At the DFT (PBEsol) level, the band of the rock of GeH3 bonded to Ge (mixed with the rock of GeH3 bonded to Si; 2 modes per cell) at the reacting site after the step Ge2H6(g) → GeH3* + GeH3* (at neighbouring atoms of two dimers in one row (bare Si and bare Ge)) on otherwise H-covered Si(001)-2×1 (2.4 nm² cell) (remark: not checked against measurements; the product may have lower forms; rough, from few k-points) shows an infrared band strength per cell, summed over the two in-plane axes of 3.6 km/mol.
According to DFT (PBEsol), the band of the rock of CH3 bonded to N (mixed with the bend of OH bonded to Si; the 2nd highest in wavenumber of 4 such; one mode per cell) at the reacting site after the step O-H* + O-Hf(C5H5)(NMe2)2* → (O)2Hf(C5H5)(NMe2)* + HNMe2 (earlier: HfCp(NMe2)3 binds at O-H and loses NMe2 as HNMe2) on amorphous SiO2 surface with 4.1 OH groups per nm² (computational cell 1.5 nm² in area) (remark: not checked against measurements; one small patch, and a learned potential made the glass; the product may have lower forms; rough, from few k-points) has an infrared band strength per cell, summed over the two in-plane axes of 9.7 km/mol.
At the rev-vdW-DF2 level, the band of the twist of NH2 bonded to two Hf (mixed with the wag of NH2 bonded to two Hf; 4 modes per cell) on aminated monoclinic HfO2(001), with 3.8 bridging NH2 and 3.8 bridging OH per nm² (computational cell 1.1 nm² in area) (remark: not checked against measurements) shows an integrated IR absorption intensity per cell, polarised along the surface normal of 4.6 km/mol.
According to DFT (PBEsol), the band of the O-H stretch of hydrogen-bonded OH bonded to three Al (5 modes per cell) on hydroxylated α-Al2O3(1-102), with 4.1 terminal OH and 4.1 bridging OH per nm² (1.2 nm² cell) (remark: not checked against measurements) has an integrated IR absorption intensity per cell, polarised along the surface normal of 920 km/mol.
At the r²SCAN+rVV10 level, the band of the bend of OH bonded to two In (one mode per cell) at the reacting site before the step O-H* + MoO2Cl2 → O-MoO2Cl* + HCl on hydroxylated bixbyite In2O3(111) surface with 3.4 bridging OH/nm² (computational cell 1.8 nm² in area) (remark: not checked against measurements) shows an integrated IR absorption intensity per cell, polarised along the surface normal of 0.2 km/mol.
According to DFT (PBEsol), the band of the scissor of NH2 bonded to Al (one mode per cell) at the reacting site after the step N-H* + SiMe3(NMe2) → N-SiMe3* + HNMe2 on NH2/H-terminated AlN(10-10) (one NH2 on each surface Al, one H on each surface N) (computational cell 0.9 nm² in area) (remark: not checked against measurements; the product may have lower forms; rough, from few k-points) has an infrared band strength per cell, summed over the two in-plane axes of 0.1 km/mol.
According to r²SCAN+rVV10, the band of the twist of CH2 bonded to C and N (3 modes per cell) at the reacting site after the step Ge-H* + Hf(NEtMe)4 → Ge-Hf(NEtMe)3* + HNEtMe on Ge(100)-(2×1), with one H on each dimer atom (1.3 nm² cell) (remark: not checked against measurements; this method's intensities are noisy on Si and Ge, and weak ones by twofold or more; the product may have lower forms) has an integrated IR absorption intensity per cell, polarised along the surface normal of 3.3 km/mol.
At the DFT (PBEsol) level, the band of the Si-N stretch of NH bonded to Hf and Si (mixed with the motion of the slab's own bonds; one mode per cell) at the reacting site after the step N-H* + Hf(MeCp)2Me(OMe) → N-Hf(MeCp)2(OMe)* + CH4 on β-Si3N4(0001) with surface densities of 6.0 nm⁻² for NH2 and 6.0 nm⁻² for NH (computational cell 1.5 nm² in area) (remark: not checked against measurements; the product may have lower forms) shows an integrated IR absorption intensity per cell, polarised along the surface normal of 120 km/mol.
According to rev-vdW-DF2, the band of the symmetric stretch of H bonded to two Si (one mode per cell) at the reacting site after the step Si2H6(g) → Si2H5* + H* (at the two atoms of one dimer (bare Si and bare Si)) on clean Si0.75Ge0.25(001)-2×1 (computational cell 2.4 nm² in area) (remark: not checked against measurements; the product may have lower forms) has an integrated IR absorption intensity per cell, polarised along the surface normal of 14 km/mol.
According to DFT (PBEsol), the band of the in-plane vibration of H bonded to three Mo (mixed with the up-and-down vibration of H bonded to three Mo; 4 modes per cell) at the reacting site after the step H2 → H* + H* (H2 dissociates at a bond to H) on bare Mo(110) (1.1 nm² cell) (remark: not checked against measurements; the product may have lower forms) has an integrated IR absorption intensity per cell, polarised along the surface normal of 0.7 km/mol.
According to DFT (PBEsol), the band of the O-H stretch of weakly hydrogen-bonded OH bonded to three Mg (3 modes per cell) at the reacting site after the step O-H* + HfCl4 → O-HfCl3* + HCl on hydroxylated MgO(111), with 13.1 bridging OH per nm² (computational cell 0.9 nm² in area) (remark: not checked against measurements; the product may have lower forms; rough, from few k-points) has an infrared band strength per cell, summed over the two in-plane axes of 840 km/mol.
At the DFT (PBEsol) level, the band of the torsion of CH3 bonded to N (mixed with the skeletal bend at Hf bonded to three N and Si; motion of the slab's own bonds; 4 modes per cell) at the reacting site after the step Si-H* + Hf(NMe2)4 → Si-Hf(NMe2)3* + HNMe2 on H-terminated Si0.5Ge0.5(100)-(2×1) (one H per dimer atom) (computational cell 1.2 nm² in area) (remark: not checked against measurements; one random arrangement of the alloy; the product may have lower forms; rough, from few k-points) shows an infrared band strength per cell, summed over the two in-plane axes of 8.7 km/mol.